First-principles data

PET-OMat-S+D3(BJ) (machine-learned potential) predicts that an ultrathin sheet of ordered W0.5Mo0.5Se2 in Pmma (1L nanosheet) has an E_f of -0.5 eV/atom.
DFT-r2SCAN gives KAgSb2S4 in C2 a maximum zone-centre phonon frequency ω_max of the modelled cell of 335.7 cm-1.
MACE-MPA-0+D3(BJ) (machine-learned potential) predicts that Mg2 S3 Se1 Zn2 in Amm2 has an atomic volume of 22 Å3/atom.
MACE-MPA-0 (machine-learned potential) gives Al2 Ta1 Ti1 in Pmmm a lowest zone-centre optic mode frequency (negative when imaginary) of 86.49 cm-1.
r2SCAN+rVV10 predicts that a neutral Ta-on-Mo antisite (Ta_{Mo}) (site 1 of 2) in Mo2 S8 Ta1 W1 in Pmm2 (pure-element reservoirs, 24-atom supercell) has a formation energy E_f of -0.5 eV.
DFT-PBEsol predicts that GeSnO4 in C2 has an average distance between Sn and its 4 nearest neighbours of 1.953 Å.
DFT-PBE gives alpha-As a cell parameter a of 3.815 Å, a length of lattice vector c of 10.79 Å, a mass density of 5.489 g/cm³, an average nearest-neighbor distance of 2.554 Å and an average distance between As and its 3 nearest neighbours of 2.554 Å. Experiment gives it a = 3.76, c = 10.548 Å (α (metallic, rhombohedral), 299 K) and a density of 5.73 g/cm³ (gray arsenic (α)).
DFT-r2SCAN predicts that a (110) slab of zinc-blende Sn0.5Ge0.5 (slab thickness 4.3 Å, H-passivated) has an ionisation energy of 5.0 eV.
DFT-PBEsol predicts that a neutral Si-on-Ni antisite (Si_{Ni}) (site 4 of 4) in ordered Ni2Ge0.5Si0.5 in Pmn2_1 (24-atom host supercell) has an average nearest-neighbor outward relaxation at the defect site of -0.013 Å and a maximum host-atom displacement of 0.304 Å.
DFT-r2SCAN predicts that the (110) surface of C49 TiSi2 in Cmcm (10.3 Å film) has a near-Fermi-level density of states (DOS, window half-width ≈ 0.2 eV) of 0.396 states/eV per atom.
DFT-PBEsol gives a neutral missing N atom (V_{N}) (site 1 of 4) in Ge2 N8 Si3 Sn1 in C2 (pure-element reservoirs, 28-atom supercell) a formation energy E_f of 4.0 eV.
DFT-PBE gives a (100) slab of Ge5 Si1 in I-4m2 (slab thickness 8.1 Å, H-passivated) an ionisation energy of 4.5 eV.
DFT-PBEsol gives a sheet of WCTe in Cmc21 (3 layers) a calculated band gap of 0.0 eV.
DFT-PBEsol predicts that a (110) slab of Pt1 Sn1 Te4 in Imma (d_slab = 8.5 Å) has a near-Fermi-level density of states (DOS, window half-width ≈ 0.2 eV) of 0.284 states/eV per atom.
MACE-MPA-0 (machine-learned potential) predicts that Cu substituting for Ru in RuNiAl2 in P4/mmm (1 in 8) has a substitution energy E_sub of 1.0 eV.
DFT-PBEsol gives a neutral Ta-on-Nb antisite in TaNbO5 in Pmc21 (28-atom cell, from the pure elements) (remark: doubtful) a formation energy E_f of -0.5 eV.